DFT results

Within ωB97X-D3(BJ), gaseous YBr2 (name: yttrium dibromide) is found to have a Hirshfeld charge on the Y atom of 0.55 e, a Hirshfeld charge on each Br atom of -0.28 e, a Hirshfeld spin population on the Y atom of 0.95 and a Hirshfeld spin population on each Br atom of 0.03.
Within ωB97X-D3(BJ), gaseous Y(SH)2⁻ (singlet, anion of: bis(sulfanyl)yttrium) is found to have a Hirshfeld charge on the Y atom of -0.13 e and a Hirshfeld charge on each sulfanyl ligand of -0.43 e.